Compound; System; Theory; Remark; Result
Mo(NH₂)Br₃* dissociation to MoBr₃* + NH₂* on β-Mo₂N(001) (Mo/N termination); -; rev-vdW-DF2; "this method missed its lab check; a reactant or product has no intact minimum; further bonds break past the saddle"; barrier height from the adsorbed reactant to the transition state 1.06 eV
gas-phase dissociative ionization e⁻ + IrCp(PMe3) → IrCp + PMe3⁺ + 2 e⁻; -; B2GP-PLYP-D3(BJ)//ωB97X-D3(BJ); not checked against measurements; thermodynamic energy threshold E_thr at 0 K 10.81 eV
supported Cu_5 cluster on NH₂- and NH-covered β-Si₃N₄(101̄0) (4.5 and 4.5 per nm², respectively); most stable configuration found, no reaction with the surface; r2SCAN+rVV10; this method missed its lab check; "formation energy per atom relative to the bulk metal 1.57 eV; energy released per atom on forming the adsorbed cluster from free gas-phase atoms (positive if exothermic) 2.56 eV; fragmentation energy into adsorbed clusters of 3 and 2 atoms 1.41 eV"
interstitial H in amorphous In-Ga-Zn-O with an In:Ga:Zn atomic ratio of 10:1:1; 177-atom supercell, sample 2; r2SCAN; "a learned potential made the glass; the activation energy is too high, to judge by measurements"; activation energy for long-range migration out of the deepest trap site, charge +1 1.56 eV